Calculated properties

At the PBEsol on HSE06 geometries level, Al on La's site next to Y on La's site in hexagonal La2O3 in P-3m1 (charge +1, spin 1/2, about C1 symmetry, nucleus: Y with 7 O at 2.25 to 2.61 Å, part of the defect, 2.47 Å from the atom with the most spin) (remark: a lower, rearranged state exists) shows a net spin within the atom's Voronoi cell of -0.008 electrons.
At the r2SCAN+rVV10 level, a shorted capacitor of polar (Pca21) Hf0.5Zr0.5O2 (001) between W(110) electrodes (8 cation planes thick, ordered alloy, bcc W strained to fit the film, abrupt single-domain model, polarization counted from cubic fluorite, polarized from bottom to top, with one added H atom between cation planes 4 and 5 from the bottom, one per 79 Å², neutral cell, planes counted from the interface that the polarization points away from) (remark: not checked against measurements) shows a local band energy relative to E<sub>F</sub> in cation plane 7, with the defect minus without of -0.16 eV and a local band energy relative to E<sub>F</sub> in cation plane 8, with the defect minus without of 0.00 eV.
At the rev-vdW-DF2 level, c-C(CH<sub>3</sub>)CH<sub>2</sub>CH<sub>2</sub>CH<sub>2</sub>CH<sub>2</sub>/Rh(100) shows a net atoms-in-molecules (AIM) charge of the adsorbate of -0.03 e, an adsorbate-induced work function change, one adsorbate per 1.16 nm² of -0.86 eV and an upper end of the adsorbate's harmonic vibrational spectrum of 2991 cm⁻¹.
At the r2SCAN on HSE06 geometries level, the titanium-vacancy pair (TiHf–VO) in zircon-type HfSiO<sub>4</sub> (charge -1, spin 1/2, about Cs symmetry, nucleus: O with 1 Si at 1.61 Å, 1 Ti at 2.13 Å and 1 Hf at 2.20 Å, 2.13 Å from the atom with the most spin, mean of 2 alike) (remark: in a test radical the isotropic part was over 25% off the all-electron value) shows a ¹⁷O A<sub>iso</sub> of 2.17 MHz and an electron–nuclear dipolar coupling constant T for ¹⁷O (A∥ = A<sub>iso</sub> + 2T) of -1.89 MHz.
At the r2SCAN with HSE06 band edges level, a molybdenum interstitial (Mo<sub>i</sub>) in InAlP<sub>2</sub> in No. 115 (remark: a lower state may be missing; a charge may not be stable) shows a highest stable charge state of 3 e.
At the DFT (LDA) level, an NbOI2-type monolayer of TaOBrI (Br above, I below) (relaxed from a polar start) (remark: the same calculation in r2SCAN+rVV10 missed its lab check; it has no polar well) shows a metal-site polar displacement along the M–O chains of 0.000 Å.
At the DFT-r2SCAN level, an O atom (bonded to 2 Ga and 2 Zn; 3.86 Å from the defect) at an O vacancy holding two H (charge 0; as two H on metals; the missing O was bonded to 3 In and 1 Zn; nearest metals Zn at 2.3 Å, In at 2.3 Å, In at 2.4 Å, In at 2.5 Å and In at 3.0 Å) in a-InGaZnO (In:Ga:Zn = 1:3:6) (remark: not checked against measurements; a learned potential made the glass; with the core hole its sign may differ) shows an initial-state oxygen 1s core-electron binding energy minus its mean value in the film without defects of 0.83 eV and a ΔE<sub>B</sub>(O 1s, initial state) with respect to the same site in the defect-free cell of -0.01 eV.
According to r2SCAN+rVV10 with HSE06 band edges, a substitutional vanadium impurity at the bismuth site in BiSbTe<sub>3</sub> in No. 10 (ordered compound, μ<sub>i</sub> set to the pure elements) (remark: an unsure finite-size correction; not checked against measurements) has a ΔH<sub>f</sub> (E<sub>F</sub> = E<sub>VBM</sub> + E<sub>g</sub>/2) of -0.51 eV and a defect charge state q (E<sub>F</sub> at midgap) of -1 e.
At the r2SCAN on r2SCAN+rVV10 geometries level, an Al atom (bonded to 3 C, and to As of the surface) of intact adsorbed AlMe3 on bare GaAs(110) (coverage 0.74 per nm²) shows a Bader atomic charge q(Al) in the electronic ground state of 2.22 e, a Bader charge of Al with the core hole (hole charge included) of 1.94 e and a number of electrons gained by the adsorbate on core-hole formation from Bader analysis, which overestimates the charge transfer of 0.64.
According to r2SCAN-D4//ωB97X-D3(BJ), the gas-phase dissociative ionization e⁻ + Zr(OMe)4(OMe2) → Zr(OMe)4⁺ + Me2O + 2 e⁻ (remark: not checked against measurements) has a thermodynamic threshold (T = 0 K) of 9.11 eV.
At the optB88-vdW//rev-vdW-DF2 level, the reaction SiH3Cl* → SiH2Cl* + H* on Ru/Si-terminated CsCl-type RuSi(110) precovered with 3.1 PF3 per nm² (0.97 nm² cell) (remark: the same calculation in rev-vdW-DF2 missed its lab check on clean surfaces' barriers; it may split as it lands) shows an activation energy (E<sub>a</sub>) relative to the adsorbed reactant state of 0.25 eV.
According to HSE06 on r2SCAN geometries, an In atom (bonded to 5 O and 1 H; to 6 O without the defect; 2.35 Å from the defect) at an O vacancy with one H 3.4 Å away (charge -1; as H on metal; the missing O was bonded to 3 In and 1 Ga; the metals nearest to the vacant site are Ga at 1.5 Å, Zn at 1.9 Å, Ga at 2.2 Å, Zn at 3.2 Å and Ga at 3.3 Å) in InGaZnO<sub>4</sub> in the amorphous state (remark: such values missed their lab check, which had only other elements; a learned potential made the glass; metals trap two of the electrons, and in HSE06 such forms are almost never as stable as charge +1) has a ¹¹⁵In quadrupolar coupling constant C_Q of -196 MHz.
According to optB88-vdW//rev-vdW-DF2, the reaction SiH3N(CH3)2* → SiH2N(CH3)2* + H* on Si-terminated IrSi(011) (axes b < a < c) precovered with 2.5 CH2CHCH2 per nm² (slab area 1.57 × 10⁻¹⁴ cm² per cell) (remark: the same calculation in rev-vdW-DF2 missed its lab check on clean surfaces' barriers; the layer rearranges into a higher form than its reference, and a lower one may exist; any barrier to entering the layer is left out) has a transition-state energy relative to the gas-phase reactant of -0.33 eV.
At the rev-vdW-DF2//r2SCAN+rVV10 level, initially bare rutile SnO2(110), after replacing 2.3 O per nm² by S (periodic surface cell, 1.29 nm² in area) (remark: sensitive to the slab's thickness) shows a vacuum level shift relative to the unmodified surface, referenced to the electrostatic potential deep in the slab of 0.01 eV.
According to HSE06 on r2SCAN+rVV10 geometries, a bilayer of GaSe-type GaInS2 (S-In-Ga-S from the bottom) on SnSe2 in AbC AccA stacking (site order bottom to top, uppercase = anion, coherently strained layers) (remark: not checked against measurements) has a calculated band gap of 1.4 eV.
At the rev-vdW-DF2 level, an adsorbed titanium cluster of 6 atoms on single-layer MoS<sub>2</sub> (lowest-energy structure found, unreacted with the surface) (remark: the same calculation in r2SCAN+rVV10 missed its lab check; the intact adatom is only metastable; rests on an intact structure that is metastable against reacting with the surface) shows a cluster binding energy per atom vs. separated adatoms on the surface (positive = bound) of 1.25 eV and an E_(N−1) + E<sub>1</sub> − E<sub>N</sub> (adsorbed clusters and isolated adatom) of 1.34 eV.
According to HSE06 on r2SCAN geometries, a Zn atom (neighbours O at 1.93, 1.98, 2.02 and 2.40 Å; nearest metal Zn at 2.98 Å; 2.41 Å from the defect) at interstitial H (charge +1; as a hydroxyl; nearest metals Zn at 2.3 Å, Zn at 2.4 Å, Zn at 2.5 Å, Zn at 2.6 Å and Zn at 3.1 Å) in a-InZnO (In:Zn = 1:5) (remark: such values missed their lab check; a learned potential made the glass) has a ⁶⁷Zn C_Q of 32.2 MHz and an electric field gradient asymmetry parameter of 0.67.
At the DFT-r2SCAN level, the nitrogen-titanium pair (NO–TiIn) in bixbyite In<sub>2</sub>O<sub>3</sub> in No. 206 (defect charge +2, In site with CN = 6, host d(In–O) = 2.13–2.23 Å) (remark: such values missed their lab check) shows an initial-state O 1s core-level binding energy shift relative to the pristine crystal for an atom 1.5 Å from the defect center of 2.59 eV, an initial-state O 1s core-level binding energy shift relative to the pristine crystal for an atom 2.3 Å from the defect center of 1.14 eV, an initial-state O 1s core-level binding energy shift relative to the pristine crystal for an atom 2.4 Å from the defect center of 0.87 eV, an initial-state O 1s core-level binding energy shift relative to the pristine crystal for an atom 2.5 Å from the defect center of 0.86 eV, an initial-state O 1s core-level binding energy shift relative to the pristine crystal for an atom 2.8 Å from the defect center of 1.01 eV and an initial-state O 1s core-level binding energy shift relative to the pristine crystal for an atom 3.6 Å from the defect center of 0.87 eV.
At the RPBE on rescaled r2SCAN geometries level, an excess chlorine atom in a-Ti<sub>35</sub>Al<sub>15</sub>N<sub>50</sub> (in one cell, at the most stable site, with nearby atoms Ti 2.39, Ti 2.47, Ti 2.52, Al 2.71, N 2.72, Ti 2.90, Ti 2.95 Å away, without zero-point energy) (remark: not checked against measurements; a most stable site has a host atom moved to another place, and a lower one may have been missed; a learned potential made the glass) shows a dissolution energy per atom from gaseous Cl<sub>2</sub> at the most stable site of -0.59 eV.
According to r2SCAN with half a core hole, a hydroxyl's O at interstitial H (charge +1) in amorphous In-Ga oxide (In:Ga = 1:1) (remark: such values missed their lab check; a learned potential made the glass; some sites include a lasting rearrangement of the glass) has an O K-edge XANES onset shift vs. the same atom without the defect (max of 32 sites) of 2.71 eV, a spread (1 s.d.) of the X-ray absorption onset shift at the oxygen K edge among 32 sites of 0.47 eV, a per-atom defect-induced shift of the O K-edge onset, averaged over the 5 O sites coordinated by 2 In of 2.18 eV, an average defect-induced shift in the oxygen K-edge absorption onset over the 9 sites with 2 In and 1 Ga bonded neighbours, each referenced to the same atom without the defect of 2.03 eV, a per-atom defect-induced shift of the O K-edge onset, averaged over the 5 O sites coordinated by 3 In of 2.17 eV and an average defect-induced shift in the oxygen K-edge absorption onset over the 9 sites with 1 In and 1 Ga bonded neighbours, each referenced to the same atom without the defect of 1.71 eV.
According to DFT-r2SCAN, Ti on Mg's site next to a vacancy of Mg in MgO in Fm-3m (in its lowest form at each charge) (remark: not checked against measurements) has a relaxation volume of the defect with charge 0 of 0.8 Å3, a (dE_f/dε_∥)_min over orientations, (001) biaxial strain, tension positive, q = 0 of -23 meV/%, a max. slope of formation energy vs. (001) biaxial tensile strain across orientational variants of the defect, charge 0 of 9 meV/%, a dE_f/dε for uniaxial stress ∥ [110] (ε > 0 in tension, q = 0, min. over orientations) of -11 meV/% and a highest slope of formation energy vs. tensile strain among defect orientations, uniaxial stress along [110], charge 0 of 12 meV/%.
According to DFT-HSE06, F on O's site in amorphous Ga-Zn oxide (Ga:Zn = 5:1) (at an O site originally bonded to Ga at 1.84 Å, Ga at 1.86 Å, Zn at 2.03 Å, Fermi level at the conduction band minimum, against ½F2 and ½O2) (remark: a learned potential made the glass; not checked against measurements; one site in one model; it settled at another place or with other bonds) has a defect formation energy E^f[X^q] for q = +1 of 0.10 eV.
At the HSE06 on r2SCAN geometries level, an O atom (bonded to 1 In, 1 Ga and 1 Zn; 3.74 Å from the defect) at an O vacancy with one H 3.2 Å away (charge -1; as H on metal; the missing O was bonded to 2 In, 1 Ga and 1 Zn; the metals nearest to the vacant site are Ga at 1.5 Å, In at 1.9 Å, In at 2.1 Å, Ga at 3.7 Å and In at 3.8 Å) in a-InGaZnO (In:Ga:Zn = 4:1:1) (remark: such values missed their lab check; a learned potential made the glass; it may ionize in a larger cell; metals trap two of the electrons, and in HSE06 such forms are almost never as stable as charge +1; includes a lasting rearrangement of the glass) shows an oxygen-17 quadrupolar coupling C_Q of 3.45 MHz.
According to transition-state theory on r2SCAN+rVV10, one Cl2 molecule in TiSi<sub>2</sub>O<sub>6</sub> in the amorphous state (remark: not checked against measurements; a learned potential made the glass; for the intact gas, which may also react with the glass; uncertain by an order of magnitude or more; a real film may be far more permeable; in some cells counted from a lower form of the glass, or a lower path may be missing) has a common logarithm of the infinite-dilution permeability in mol m⁻¹ s⁻¹ Pa⁻¹ at T = 200 °C (median of 5 supercells) of -35.8, a common logarithm of the infinite-dilution permeability in mol m⁻¹ s⁻¹ Pa⁻¹ at T = 400 °C (median of 5 supercells) of -30.0 and a common logarithm of the infinite-dilution permeability in mol m⁻¹ s⁻¹ Pa⁻¹ at T = 900 °C (median of 5 supercells) of -24.0.